First-principles data

Compound  Symmetry  System  Method  Result
Ca$_{5}$Pb$_{3}$  #193  Ga at the Pb position (Ga$_{\mathrm{Pb}}$), 1 in 12  DFT (PBEsol)  substitution energy 0.63 eV
Ti6Sn2O  Fm-3m  neutral Sn vacancy, 36-atom cell  r2SCAN+D3(BJ)-ATM  density of states within about 0.4 eV of the Fermi level 0.932 states/eV per atom